Simulation summary

With optB88-vdW on rev-vdW-DF2 geometries, we obtain for an ordered monolayer of the phosphonic acid C6H6F9O3P (R-PO(OH)2 → RPO3H* + ½ H2, R = 1H,1H,2H,2H-perfluorohexyl) on clean Au(111) (3.43 molecules per square nanometre, with 1 in the computational cell) (remark: this kind of calculation missed its lab check; such changes were mostly too negative; noisy by about 0.05 eV; without the herringbone reconstruction) a work function change upon coating of 0.84 eV.
With BEEF-vdW on rev-vdW-DF2 geometries, we obtain for an ordered monolayer of the carboxylic acid C13H23F3O2 (R-COOH → RCOO* + ½ H2, R = 12,12,12-trifluorododecyl) on clean Ta(110) (3.72 molecules per square nanometre, with 2 in the computational cell) (remark: this kind of calculation missed its lab check; such changes were mostly too negative; a carboxylate has bent over, and binds through its carbon too) a work function change upon coating of -0.18 eV.
With r2SCAN+rVV10 on rev-vdW-DF2 geometries, we obtain for an ordered monolayer of the alkyne C14H26 (R-C≡CH → RCC* + ½ H2, R = dodecyl) on bare Rh(111) (4.6 molecules per nm², 2 per cell) (remark: this kind of calculation missed its lab check; such changes were mostly too negative) a work function change upon coating of -1.41 eV.
Calculations on an ordered monolayer of the carboxylic acid C13H26O2 (R-COOH → RCOO* + H*, R = dodecyl, H* on a surface anion) on clean wurtzite ZnO(10-10) slab (2.98 molecules per square nanometre, with 1 in the computational cell) with BEEF-vdW on rev-vdW-DF2 geometries (remark: this kind of calculation missed its lab check; such changes were mostly too negative) yield a work function shift relative to the uncoated surface, from the vacuum potential step in the absence of band bending of -0.70 eV.
Calculations on an ordered monolayer of the phosphonic acid C6H6F9O3P (R-PO(OH)2 → RPO3H* + H*, R = 1H,1H,2H,2H-perfluorohexyl, H* on a surface anion) on bare monoclinic HfO2(001) (3.79 molecules per nm², 1 per cell) with rev-vdW-DF2 (remark: this kind of calculation missed its lab check; such changes were mostly too negative; the surface may rebuild to a lower form) yield a work function shift relative to the uncoated surface, from the vacuum potential step in the absence of band bending of 0.12 eV.
Calculations on an ordered monolayer of the thiol C18H38S (R-SH → RS* + ½ H2, R = octadecyl) on clean Ni(111) (5.5 molecules per square nanometre, with 2 in the computational cell) with r2SCAN+rVV10 on rev-vdW-DF2 geometries (remark: this kind of calculation missed its lab check; such changes were mostly too negative) yield a work function change upon coating of -1.68 eV.
Calculations on an ordered monolayer of the carboxylic acid C9H18O2 (R-COOH → RCOO* + H*, R = octyl, H* on a surface anion) on uncoated AlN(10-10) substrate (3.24 molecules per square nanometre, with 1 in the computational cell) with rev-vdW-DF2 (remark: this kind of calculation missed its lab check; such changes were mostly too negative) yield a work function shift relative to the uncoated surface, from the vacuum potential step in the absence of band bending of -1.55 eV.
With optB88-vdW on rev-vdW-DF2 geometries, we obtain for an ordered monolayer of the alcohol C12H26O (R-OH → RO* + ½ H2, R = dodecyl) on bare Co(0001) (3.81 molecules per nm², 1 per cell) (remark: this kind of calculation missed its lab check; such changes were mostly too negative; noisy by about 0.05 eV) a work function change upon coating of -1.80 eV.